Calculated properties

Crystal; Space group; System; Method; Remark; Result
AuAg; #156; 4/4 superlattice; PBE; -; average volume per atom 18.1 Å³/atom
Hf2GeSiO8; I-4; -; MACE-MPA-0 (machine-learned potential); -; B_0 223 GPa
ZnPbCdMgTe4; #8; 2/2 superlattice; PBE; -; "average distance d_avg from Cd to the 4 nearest atoms 2.879 Å; average distance d_avg from Pb to the 4 nearest atoms 3.134 Å"
CoRhMn2; #225; -; PBEsol; -; "DOS within ~0.4 eV of E_F 0.752 states/eV per atom; spin polarization P close to the Fermi level 69.38 %; maximum atom-resolved spin moment 3.060 Bohr magnetons"
PtClBr; -; sheet, two layers, turned 180°, Br over Pt; LDA; -; DOS within ~0.2 eV of E_F 1.956 states/eV per atom
NiCoGe4; #123; -; PET-OMat-S (machine-learned potential); -; E_f -0.16 eV per atom
MoHfCN; #164; 4/4 superlattice; PET-OMAD-S (machine-learned potential); -; E_f -0.59 eV per atom
tungsten disulphide; -; 2D sheet; r2SCAN; doubtful: it includes the strain energy of another functional's geometry; E_f -0.89 eV per atom